Relaxed structures from a DFT study of gaseous SnH3(hmds); name: (bis(trimethylsilyl)amido)trihydridotin

They can include metastable forms and fragments. An ion may have rearranged or come apart. Learned potentials proposed many of the starting structures.

The neutral form of SnH3(hmds) (6 C, 21 H, 1 N, 2 Si and 1 Sn atoms, singlet), relaxed in ωB97X-D3(BJ):
31
pbc="F F F"
Sn 1.193 -1.399 1.848
H 0.07 -2.531 2.445
H 1.547 -0.255 3.063
H 2.613 -2.189 1.339
C 2.986 0.834 0.211
Si 1.198 0.907 -0.358
C 1.229 0.936 -2.23
C 0.461 2.508 0.281
N 0.341 -0.461 0.269
Si -1.338 -0.798 0.012
C -1.593 -2.626 -0.31
C -2.022 0.127 -1.466
C -2.331 -0.293 1.522
H 3.492 -0.082 -0.134
H 3.099 0.9 1.304
H 3.527 1.693 -0.22
H 1.947 1.699 -2.572
H 1.555 -0.037 -2.631
H 0.253 1.177 -2.672
H 1.014 3.382 -0.1
H -0.593 2.622 -0.018
H 0.5 2.536 1.382
H -2.658 -2.835 -0.499
H -1.023 -2.943 -1.198
H -1.278 -3.253 0.538
H -1.575 -0.224 -2.408
H -3.107 -0.063 -1.522
H -1.881 1.215 -1.399
H -1.998 -0.824 2.429
H -3.402 -0.513 1.386
H -2.227 0.788 1.708

The cation of SnH3(hmds) (6 C, 21 H, 1 N, 2 Si and 1 Sn atoms, charge +1, doublet), relaxed in ωB97X-D3(BJ):
31
pbc="F F F"
Sn 1.773 -1.46 -1.403
H 0.869 -2.296 -2.555
H 2.534 -2.433 -0.256
H 2.732 -0.197 -1.987
C 1.893 -0.115 2.019
Si 0.214 -0.699 1.459
C -1.143 0.254 2.283
C -0.059 -2.529 1.641
N 0.279 -0.401 -0.327
Si -0.604 0.897 -1.234
C -0.33 0.634 -3.053
C 0.248 2.438 -0.624
C -2.412 0.797 -0.831
H 1.943 -0.234 3.114
H 2.724 -0.691 1.588
H 2.044 0.951 1.794
H -2.141 -0.116 2.008
H -1.03 0.109 3.371
H -1.098 1.336 2.095
H 0.764 -3.142 1.249
H -0.154 -2.752 2.717
H -0.998 -2.845 1.159
H 0.725 0.7 -3.359
H -0.747 -0.321 -3.407
H -0.865 1.436 -3.589
H 0.115 2.597 0.455
H 1.324 2.425 -0.852
H -0.195 3.301 -1.15
H -2.956 1.384 -1.589
H -2.788 -0.237 -0.89
H -2.661 1.209 0.155

The anion of SnH3(hmds) (6 C, 21 H, 1 N, 2 Si and 1 Sn atoms, charge -1, doublet), relaxed in ωB97X-D3(BJ):
31
pbc="F F F"
Sn -2.381 0.979 -1.249
H -1.57 1.148 -2.783
H -2.921 -0.683 -1.307
H -3.987 1.752 -1.744
C 1.057 -0.697 -2.432
Si 0.985 0.547 -1.012
C 1.226 2.268 -1.747
C 2.567 0.228 -0.013
N -0.432 0.432 -0.101
Si -0.667 -0.466 1.307
C -0.346 -2.316 1.065
C -2.427 -0.325 1.974
C 0.428 0.07 2.759
H 1.031 -1.725 -2.033
H 1.979 -0.582 -3.029
H 0.19 -0.573 -3.099
H 2.162 2.319 -2.33
H 1.279 3.019 -0.942
H 0.39 2.538 -2.41
H 2.691 0.97 0.792
H 2.574 -0.775 0.443
H 3.444 0.3 -0.681
H -0.536 -2.893 1.986
H 0.697 -2.499 0.756
H -1.004 -2.703 0.269
H -2.505 -0.873 2.93
H -3.166 -0.745 1.275
H -2.697 0.728 2.157
H 1.495 -0.125 2.574
H 0.309 1.151 2.945
H 0.138 -0.469 3.678

The neutral form of SnH2(hmds) (6 C, 20 H, 1 N, 2 Si and 1 Sn atoms, doublet), relaxed in ωB97X-D3(BJ):
30
pbc="F F F"
Sn 1.594 2.266 0.251
H 1.641 3.036 -1.289
H 0.717 3.285 1.33
C -1.207 -1.526 1.42
Si -0.666 0.266 1.347
C -2.179 1.33 1.055
C 0.068 0.669 3.025
N 0.503 0.559 0.092
Si 0.698 -0.452 -1.306
C 1.313 -2.166 -0.863
C 1.973 0.281 -2.47
C -0.922 -0.584 -2.239
H -0.382 -2.186 1.729
H -1.614 -1.903 0.471
H -2.004 -1.611 2.178
H -2.932 1.187 1.846
H -1.911 2.398 1.031
H -2.647 1.08 0.089
H 0.292 1.739 3.153
H 0.997 0.1 3.191
H -0.645 0.385 3.817
H 1.55 -2.724 -1.784
H 2.236 -2.103 -0.263
H 0.579 -2.754 -0.296
H 2.946 0.448 -1.979
H 1.647 1.234 -2.914
H 2.142 -0.431 -3.294
H -0.803 -1.209 -3.14
H -1.26 0.414 -2.561
H -1.722 -1.028 -1.628

The cation of SnH2(hmds) (6 C, 20 H, 1 N, 2 Si and 1 Sn atoms, charge +1, singlet), relaxed in ωB97X-D3(BJ):
30
pbc="F F F"
Sn -1.018 -2.061 -0.073
H -2.408 -2.298 -1
H -0.386 -3.358 0.802
C 0.523 1.138 2.5
Si -0.804 0.623 1.313
C -1.944 -0.672 2.117
C -1.801 2.061 0.699
N -0.155 -0.31 -0.011
Si 1.018 -0.187 -1.297
C 0.702 -1.829 -2.208
C 0.66 1.247 -2.415
C 2.748 -0.149 -0.63
H 1.221 1.839 2.014
H 0.094 1.656 3.372
H 1.105 0.277 2.862
H -2.732 -1.091 1.448
H -2.552 -0.205 2.91
H -1.399 -1.49 2.622
H -1.162 2.762 0.14
H -2.613 1.739 0.028
H -2.249 2.618 1.537
H 0.824 -2.748 -1.589
H -0.263 -1.858 -2.746
H 1.466 -1.984 -2.987
H -0.367 1.211 -2.81
H 1.357 1.268 -3.267
H 0.78 2.198 -1.87
H 2.903 0.751 -0.013
H 3.487 -0.121 -1.447
H 2.964 -1.027 -0.002

The anion of SnH2(hmds) (6 C, 20 H, 1 N, 2 Si and 1 Sn atoms, charge -1, singlet), relaxed in ωB97X-D3(BJ):
30
pbc="F F F"
Sn 1.623 2.466 0.093
H 0.674 3.044 -1.332
H 0.453 3.208 1.234
C -1.171 -1.503 1.48
Si -0.556 0.287 1.348
C -2.11 1.311 1.046
C 0.096 0.685 3.071
N 0.631 0.499 0.152
Si 0.76 -0.438 -1.255
C 1.212 -2.248 -0.93
C 2.111 0.187 -2.409
C -0.836 -0.454 -2.27
H -0.357 -2.19 1.761
H -1.619 -1.868 0.541
H -1.947 -1.558 2.264
H -2.838 1.197 1.868
H -1.847 2.376 0.951
H -2.596 0.995 0.108
H 0.433 1.73 3.134
H 0.951 0.031 3.312
H -0.688 0.523 3.832
H 1.405 -2.769 -1.885
H 2.129 -2.304 -0.32
H 0.419 -2.796 -0.4
H 3.092 0.201 -1.907
H 1.901 1.208 -2.762
H 2.18 -0.479 -3.287
H -0.718 -1.027 -3.206
H -1.114 0.582 -2.528
H -1.672 -0.895 -1.702
